DFT results

| Crystal | Symmetry | Case | Theory | Remark | Result |
|---|---|---|---|---|---|
| diamond-cubic Ge | Fd-3m | Sb on Ge's site next to interstitial H, at the measured lattice, charge 0, atom: Sb with 4 Ge at 2.62 to 3.03 Å, part of the defect | PBEsol ΔSCF on r²SCAN geometries | such values missed their lab check, which had only other elements; one k-point can split like atoms by about 0.3 eV | Sb 3d XPS chemical shift vs. Sb on the Ge site (q = +1) -0.72 eV |
| zincblende gallium antimonide | - | gallium–antimony divacancy, charge 0, atom: Sb with 4 Ga at 2.62 to 2.69 Å, 4.4 Å from the defect | r²SCAN ΔSCF | such values missed their lab check, which had only other elements; one k-point can split like atoms by about 0.3 eV | binding-energy shift of the Sb 3d photoemission peak from its position in the defect-free material 0.24 eV; initial-state contribution to the Sb 3d core-level shift relative to the perfect crystal 0.25 eV; final-state relaxation contribution to the Sb 3d BE shift from the perfect-lattice value -0.01 eV |